Computed values

1. HgCu2SbSe2S2 [Fmm2], 1 + 1 superlattice: PET-MAD-S 1.6 (machine-learned potential) maximum zone-centre vibrational frequency of the computational cell 282.7 cm-1
2. CN2Ti3Zr3 [#157], (1,1) superlattice: HLE17 (remark: doubtful) magnetic moment 0.3 μB per atom
3. Ca4Ge2LaLuN2 [#123], (1,1) superlattice: r2SCAN volume 22 A^3/atom
4. AgMgSc2 [#63]: LDA near-Fermi-level density of states (DOS, window half-width ≈ 0.4 eV) 1.030 states/eV per atom
5. Ga2La2N2PdPt [#115], (1,1) superlattice: BEEF-vdW formation enthalpy -0.9 eV per atom
6. AsBa4PSb2Sn2 [#2], (2,2) superlattice: r2SCAN0 (remark: doubtful: differences from other cells or methods may come from unequal k-meshes, smearings or other settings) calculated E_gap 0.8 eV
7. As2Eu4O [#139]: r2SCAN formation enthalpy -1.9 eV per atom
8. AlNbTaW [#99], (1,1) superlattice: MS-B86bl near-Fermi-level density of states (DOS, window half-width ≈ 0.4 eV) 0.631 states/eV per atom
9. HfMgZr [#11], (2,2) superlattice: PBEsol Debye temperature from elastic constants 297.8 K
10. GeO2Pt2Sn [#7], (1,1) superlattice: LAK (remark: doubtful: it includes the strain energy of another functional's geometry) formation enthalpy -0.9 eV per atom
11. PbFCl-type FLaSe [#129]: SevenNet-l3i5 (machine-learned potential) G_Hill 33.53 GPa, E_VRH 89.06 GPa, elastic stiffness constant C11 133.8 GPa, elastic stiffness constant C12 71.63 GPa, elastic stiffness constant C13 65.42 GPa, elastic stiffness constant C33 109.8 GPa
12. Ca2MoO8Se [#13], (2,2) superlattice: SG4 hole effective mass (harmonic mean over directions) 2.340 m_e
13. TiPdNiAl [F-43m]: TM (remark: doubtful: it includes the strain energy of another functional's geometry) formation enthalpy -0.6 eV per atom
14. Br3Cs2I3Mo [#156], (1,1) superlattice: PBEsol volume 37 A^3/atom
15. CuAu-type CuInS2: BEEF-vdW K0 60 GPa [expt.: CuInS2 (chalcopyrite, I-42d): bulk modulus = 71.1 GPa]
16. NbS4Ta [#164], (1,1) superlattice: rVV10 elastic stiffness constant C33 53.82 GPa, elastic stiffness constant C44 14.38 GPa, Poisson's ratio (Voigt–Reuss–Hill average) 0.236
17. AuNi2 [#164]: r2SCAN near-Fermi-level density of states (DOS, window half-width ≈ 0.4 eV) 0.952 states/eV per atom, electron spin polarization in an energy window around EF -68.92 %, maximum site-projected spin moment 0.805 μ_B
18. Cd3Ir3Nb2 [#166], (1,1) superlattice: PBEsol volume 16 A^3/atom
19. MnO2S2Sr2Zn [#156]: HSE06 magnetic moment 0.6 μB per atom
20. CCrSnV [#164]: PBEsol formation enthalpy -0.2 eV per atom
21. AsB4P2Sb [#6], (2,2) superlattice: HSE06 average bond length from As to its 4 closest atoms 2.096 Å, average bond length from Sb to its 4 closest atoms 2.198 Å
22. B4MoW [#166], (2,2) superlattice: SevenNet-l3i5 (machine-learned potential) volume 9 A^3/atom
23. LaNRh2Si2 [#139]: SevenNet-l3i5 (machine-learned potential) K0 170 GPa
24. NiO2, 2D sheet, bilayer, parallel stacking, O above subsurface O: r2SCAN+D3(BJ) calculated E_gap 1.5 eV